Compound	Symmetry	System	Functional	Result
ordered InP0.5Sb0.5	Cm	(010)-oriented surface, 10.9 Å thick film	HISS+SOC	ionization energy 5.3 eV
HfTa2Nb2	-	(0001)-cut slab, roughly 10 angstroms thick, using the ordered phase's crystallographic axes, outermost tantalum atoms replaced by vanadium	HSE06 hybrid DFT	magnetic moment 0.3 μB per atom